First-principles data

At the r2SCAN+rVV10 level, a neutral V_Te center (site 2 of 3) in W3MoS5Te3 [Pm] (24-atom simulation cell, with respect to the elemental phases) shows a formation energy of 2.22 eV. According to r2SCAN+D3(BJ), the Sc4CS3 (100) surface [I4/mmm] (10.1 Å thin film) (remark: doubtful: it includes the strain energy of another functional's geometry) has an E_surf of 0.92 J/m^2. According to PET-OMat-S (machine-learned potential), the (100) surface of Ti3Sn2N5 [C2/m] (20.0 Å film) has an E_surf of -1.32 J/m^2. At the GGA-PBEsol level, Ir substituting for Ta in Ta2GaC MAX phase [P63/mmc] (1 in 16) shows an electronic density of states near the Fermi level (within about 0.4 eV) of 0.369 states/eV per atom.